DFT results

Zn5Ga12O2N14 (Imm2), temperature: 300, grain: 100; r2SCAN; lattice thermal conductivity along [001] at 300 K obtained by solving the BTE with r2SCAN force constants 47.99 W/(m K)
hexagonal BaZrSi$_{3}$O$_{9}$ (barium zirconium silicate) (No. 188), temperature: 300; r2SCAN; lattice thermal conductivity along [001] at 300 K obtained by solving the BTE with r2SCAN force constants 3.41 W/(m K); κ$_{lat}$/α$_{linear}$ (r2SCAN, 300 K) 0.86 MW/m
rhombohedral Rh$_{5}$Ga$_{3}$O$_{12}$ (No. 146), temperature: 300; r2SCAN; lattice thermal conductivity along [001] at 300 K obtained by solving the BTE with r2SCAN force constants 18.11 W/(m K)
tetragonal B$_{2}$AsP (No. 115), temperature: 300; r2SCAN+rVV10; lattice thermal conductivity along [001] at 300 K obtained by solving the BTE with r2SCAN force constants 340.91 W/(m K)
chalcopyrite zinc germanium phosphide (No. 122), temperature: 300; r2SCAN; lattice thermal conductivity along [001] at 300 K obtained by solving the BTE with r2SCAN force constants 41.47 W/(m K); lattice thermal conductivity enhancement on isotopic purification at 300 K (r2SCAN) 8.7 % [measured: thermal conductivity = 36 W/(m K) (chalcopyrite, single crystal, along c)]
RhIrS3 (R-3), temperature: 300, grain: 20; r2SCAN+rVV10; lattice thermal conductivity along [001] at 300 K obtained by solving the BTE with r2SCAN force constants 24.67 W/(m K)
tetragonal Be$_{5}$Se$_{4}$S (No. 82), temperature: 300; r2SCAN+rVV10; lattice thermal conductivity along [001] at 300 K obtained by solving the BTE with r2SCAN force constants 57.80 W/(m K); increase in lattice thermal conductivity on isotopic purification at 300 K (dispersion-corrected r2SCAN) 40.7 %
monoclinic Al$_{4}$GaAs$_{5}$ (No. 4), temperature: 300; r2SCAN; lattice thermal conductivity along [001] at 300 K obtained by solving the BTE with r2SCAN force constants 36.79 W/(m K)
antipolar orthorhombic hafnium oxide, temperature: 300; r2SCAN; lattice thermal conductivity along [001] at 300 K obtained by solving the BTE with r2SCAN force constants 14.93 W/(m K) [measured: HfO2 (phase not stated): thermal conductivity = 1.14 W/(m K) (298 to 698 K)]
triclinic Ga$_{4}$AuAg$_{3}$Te$_{8}$ (No. 1), temperature: 300; r2SCAN+rVV10; lattice thermal conductivity along [001] at 300 K obtained by solving the BTE with r2SCAN force constants 0.47 W/(m K)
phenacite (beryllium silicate), temperature: 300, grain: 1000; r2SCAN; lattice thermal conductivity along [001] at 300 K obtained by solving the BTE with r2SCAN force constants 80.95 W/(m K)
orthorhombic Zr$_{3}$Hf$_{3}$N$_{8}$ (No. 59), temperature: 300; r2SCAN; lattice thermal conductivity along [001] at 300 K obtained by solving the BTE with r2SCAN force constants 5.88 W/(m K)
Li3Nb3MoRu4Ge4 (R3m), temperature: 300; r2SCAN; lattice thermal conductivity along [001] at 300 K obtained by solving the BTE with r2SCAN force constants 14.63 W/(m K); lattice thermal conductivity enhancement on isotopic purification at 300 K (r2SCAN) 10.6 %
2H-AuAlO2 (P63/mmc), temperature: 300; r2SCAN; lattice thermal conductivity along [001] at 300 K obtained by solving the BTE with r2SCAN force constants 34.97 W/(m K)
rhombohedral Ge$_{5}$Te$_{4}$Se (No. 160), temperature: 300; r2SCAN+rVV10; lattice thermal conductivity along [001] at 300 K obtained by solving the BTE with r2SCAN force constants 1.21 W/(m K)
tetragonal AlZn$_{2}$CuTe$_{4}$ (No. 82), temperature: 300; r2SCAN+rVV10; lattice thermal conductivity along [001] at 300 K obtained by solving the BTE with r2SCAN force constants 12.09 W/(m K)
Al2GeO5 (C2/c), temperature: 300; r2SCAN; lattice thermal conductivity along [001] at 300 K obtained by solving the BTE with r2SCAN force constants 15.87 W/(m K)
zinc-blende GaSb (F-43m), temperature: 300; r2SCAN+rVV10; lattice thermal conductivity along [001] at 300 K obtained by solving the BTE with r2SCAN force constants 37.87 W/(m K) [measured: thermal conductivity = 0.33 W/(cm K) (cubic, 300 K)]
tetragonal SnBeP$_{2}$ (No. 122), temperature: 300; r2SCAN; lattice thermal conductivity along [001] at 300 K obtained by solving the BTE with r2SCAN force constants 33.18 W/(m K); lattice thermal conductivity enhancement on isotopic purification at 300 K (r2SCAN) 18.4 %
trigonal AlScTeO$_{6}$ (No. 149), temperature: 300; r2SCAN; lattice thermal conductivity along [001] at 300 K obtained by solving the BTE with r2SCAN force constants 11.59 W/(m K)
trigonal PbMg$_{2}$As$_{2}$ (No. 164), temperature: 300; r2SCAN+rVV10; lattice thermal conductivity along [001] at 300 K obtained by solving the BTE with r2SCAN force constants 1.11 W/(m K)
theta-alumina, temperature: 300; r2SCAN; lattice thermal conductivity along [001] at 300 K obtained by solving the BTE with r2SCAN force constants 35.00 W/(m K) [measured: Al2O3 (α, corundum, R-3c): thermal conductivity = 33 W/(m K) (single crystal, along c, undoped)]
monoclinic Al$_{4}$Ge$_{3}$O$_{12}$ (No. 12), temperature: 300; r2SCAN; lattice thermal conductivity along [001] at 300 K obtained by solving the BTE with r2SCAN force constants 17.23 W/(m K)
Rb3TlZn6O8 (P21), temperature: 300; r2SCAN; lattice thermal conductivity along [001] at 300 K obtained by solving the BTE with r2SCAN force constants 1.59 W/(m K)
DyLuO2S (P3m1), temperature: 300; r2SCAN; lattice thermal conductivity along [001] at 300 K obtained by solving the BTE with r2SCAN force constants 11.09 W/(m K)
orthorhombic ZnCdSb$_{2}$ (No. 29), temperature: 300; r2SCAN; lattice thermal conductivity along [001] at 300 K obtained by solving the BTE with r2SCAN force constants 0.58 W/(m K)
rhombohedral AlLaNaSbO$_{6}$ (No. 146), temperature: 300, grain: 20; r2SCAN; lattice thermal conductivity along [001] at 300 K obtained by solving the BTE with r2SCAN force constants 3.86 W/(m K)
orthorhombic GaInZn$_{2}$Li$_{2}$P$_{4}$ (No. 25), temperature: 300; r2SCAN; lattice thermal conductivity along [001] at 300 K obtained by solving the BTE with r2SCAN force constants 8.40 W/(m K)
tetragonal La$_{2}$P$_{3}$N$_{7}$ (No. 113), temperature: 300; r2SCAN; lattice thermal conductivity along [001] at 300 K obtained by solving the BTE with r2SCAN force constants 14.45 W/(m K)
monoclinic LaSiAs$_{2}$P (No. 4), temperature: 300; r2SCAN; lattice thermal conductivity along [001] at 300 K obtained by solving the BTE with r2SCAN force constants 2.75 W/(m K)
cubic PtAsP (No. 198), temperature: 300; r2SCAN; lattice thermal conductivity along [001] at 300 K obtained by solving the BTE with r2SCAN force constants 45.23 W/(m K)
hexagonal GaBa$_{3}$N$_{3}$ (No. 176), temperature: 300; r2SCAN; lattice thermal conductivity along [001] at 300 K obtained by solving the BTE with r2SCAN force constants 3.25 W/(m K)